DFT results

formula & case & method & remark & E_a [eV] & reverse reaction barrier with the products still adsorbed [eV] \\
\hline
clean (110) surface of RuO2 & etch step *OH + *OH → *O + H2O(g) (H2O forming from OH and a neighbouring OH; once the site has reacted with 2 HCl), 1.18 nm² slab cell & r2SCAN+rVV10 & not checked against measurements; r2SCAN+rVV10's magnetism here may be an artefact; the initial surface may have a lower form & 2.30 & 1.27 \\